Within r2SCAN+U, Ga2VO4 [Imma] is found to have a Ga root mean square displacement (1D RMSD) at 0 K of 0.036 Å, a V root mean square displacement (1D RMSD) at 0 K of 0.037 Å and an O root mean square displacement (1D RMSD) at 0 K of 0.051 Å.
Electrons in monoclinic HfO2 [P2_1/c, monoclinic] was studied in PBEsol on HSE06 bands, where its maximum phonon energy equals 98 meV.